With PBEsol+DMFT, we obtain for monoclinic VSn4Se10 (space group C2/m) a largest lasting moment of a d shell in the paramagnet of 1.403 μB, a largest instantaneous moment of a d shell of 2.138 μB and a mass enhancement of the quasiparticles of 1.964. With PBEsol+DMFT, we obtain for monoclinic CrTi2TaN4 (space group P2/m) a largest lasting moment of a d shell in the paramagnet of 1.729 μB and a largest instantaneous moment of a d shell of 2.352 μB. With PBEsol+DMFT, we obtain for B substituting for C in Mn23C6 (space group Fm-3m) (1 in 6) a largest lasting moment of a d shell in the paramagnet of 1.681 μB and a largest instantaneous moment of a d shell of 2.528 μB. Calculations on rhombohedral Y8FeSb3Se4 (space group R-3m) with PBEsol+DMFT yield a largest lasting moment of a d shell in the paramagnet of 0.417 μB, a largest instantaneous moment of a d shell of 1.782 μB and a mass enhancement of the quasiparticles of 1.085. Calculations on the (10-10) surface of TaCo3 (space group P63/mmc) (8.8 Å film) with PBEsol+DMFT yield a largest lasting moment of a d shell in the paramagnet of 0.781 μB, a largest instantaneous moment of a d shell of 1.579 μB and a mass enhancement of the quasiparticles of 1.821. With PBEsol+DMFT, we obtain for a Mn-on-Cu substitution in stannite Cu2CdSnTe4 (Mn doping level: 10%) a largest lasting moment of a d shell in the paramagnet of 4.793 μB and a largest instantaneous moment of a d shell of 4.816 μB. With PBEsol+DMFT, we obtain for orthorhombic Ag2CoAlF7 (space group Imma) a largest lasting moment of a d shell in the paramagnet of 2.933 μB and a largest instantaneous moment of a d shell of 2.944 μB. Calculations on the (110) surface of CrCo2Ge (space group Fm-3m) (4.0 Å film) with PBEsol+DMFT yield a largest lasting moment of a d shell in the paramagnet of 3.187 μB and a largest instantaneous moment of a d shell of 3.523 μB. With PBEsol+DMFT, we obtain for orthorhombic CoNi5Cu10 (space group Cmmm) a largest lasting moment of a d shell in the paramagnet of 1.335 μB, a largest instantaneous moment of a d shell of 1.710 μB and a mass enhancement of the quasiparticles of 2.617. With PBEsol+DMFT, we obtain for a Ru-on-Al substitution in cubic AlN (space group F-43m) (Ru doping level: 12.5%) a largest lasting moment of a d shell in the paramagnet of 0.544 μB and a largest instantaneous moment of a d shell of 1.456 μB. With PBEsol+DMFT, we obtain for a neutral Sb vacancy in CrPt6Sb (space group P4/mmm) (32-atom cell) a largest lasting moment of a d shell in the paramagnet of 3.726 μB and a largest instantaneous moment of a d shell of 3.920 μB. Calculations on a (100)-oriented surface of tetragonal VPt7 (space group I4/mmm) (film thickness 3.9 Å) with PBEsol+DMFT yield a largest lasting moment of a d shell in the paramagnet of 0.360 μB, a largest instantaneous moment of a d shell of 1.897 μB and a mass enhancement of the quasiparticles of 1.046. Calculations on hexagonal Co17Sb (space group P-6m2) (distant pair) with PBEsol+DMFT yield a largest lasting moment of a d shell in the paramagnet of 0.786 μB and a largest instantaneous moment of a d shell of 1.637 μB. Calculations on a (100)-oriented surface of monoclinic Co2Ni3Al2 (space group C2/m) (film thickness 11.2 Å) with PBEsol+DMFT yield a largest lasting moment of a d shell in the paramagnet of 1.292 μB, a largest instantaneous moment of a d shell of 1.698 μB and a mass enhancement of the quasiparticles of 3.007. Calculations on triclinic CuNb2O6 (space group P-1) with PBEsol+DMFT (remark: not the ground state) yield a largest lasting moment of a d shell in the paramagnet of 0.845 μB and a largest instantaneous moment of a d shell of 0.941 μB. Calculations on T′-La2CuO4 with PBEsol+DMFT yield a largest lasting moment of a d shell in the paramagnet of 0.166 μB and a largest instantaneous moment of a d shell of 0.742 μB. Calculations on PtPdNi6 (space group P4/mmm) with PBEsol+DMFT yield a largest lasting moment of a d shell in the paramagnet of 0.457 μB and a largest instantaneous moment of a d shell of 1.056 μB. With PBEsol+DMFT, we obtain for a (100) film of Ru4Ir4Co (about 8 Å thick (on the ordered crystal's own axes), with Pt for the outermost Ir) a largest lasting moment of a d shell in the paramagnet of 0.620 μB, a largest instantaneous moment of a d shell of 1.660 μB and a mass enhancement of the quasiparticles of 1.340. Calculations on a (110)-oriented surface of tetragonal NbV4Fe5 (space group P4/mmm) (film thickness 4.0 Å) with PBEsol+DMFT yield a largest lasting moment of a d shell in the paramagnet of 0.395 μB, a largest instantaneous moment of a d shell of 1.940 μB and a mass enhancement of the quasiparticles of 1.495. Calculations on hexagonal Zr6MnPb2 (space group P-62m) with PBEsol+DMFT yield a largest lasting moment of a d shell in the paramagnet of 0.414 μB, a largest instantaneous moment of a d shell of 2.053 μB and a mass enhancement of the quasiparticles of 1.085. Calculations on a vanadium-on-Hf substitution (site 5 of 5) in trigonal ordered HfSe1.4Te0.6 (space group P3m1) (1 of 15 replaced) with PBEsol+DMFT yield a largest lasting moment of a d shell in the paramagnet of 2.515 μB and a largest instantaneous moment of a d shell of 2.844 μB. With PBEsol+DMFT, we obtain for a Hf-on-W substitution (site 2 of 2) in hexagonal W4Mo3C7 (space group P-6m2) (Hf doping level: 25%) a largest lasting moment of a d shell in the paramagnet of 0.000 μB and a largest instantaneous moment of a d shell of 1.706 μB. With PBEsol+DMFT, we obtain for neutral interstitial He in monoclinic ScNiF5 (space group C2/c) (28-atom simulation cell) (remark: not the ground state) a largest lasting moment of a d shell in the paramagnet of 1.927 μB and a largest instantaneous moment of a d shell of 1.946 μB. Calculations on a Sb-on-Sn substitution in orthorhombic MnZnSnO4 (space group Imma) (1 of 4 replaced) with PBEsol+DMFT yield a largest lasting moment of a d shell in the paramagnet of 4.800 μB and a largest instantaneous moment of a d shell of 4.820 μB.